Calculated properties

HSE06 predicts that the Ga_In-Mo_In associate in c-In2O3 (charge +2, spin 1/2, on the In site with 6 O at a mean 2.19 Å and the In site with 6 O at a mean 2.19 Å, about C1 symmetry, nucleus: In with 6 O at 2.11 to 2.30 Å, 3.37 Å from the atom with the most spin) (remark: the isotropic part lacks core polarization) has an isotropic part of the ¹¹⁵In hyperfine interaction of 199 MHz and an anisotropic ¹¹⁵In hyperfine interaction constant b (A∥ = a + 2b) of 4.76 MHz.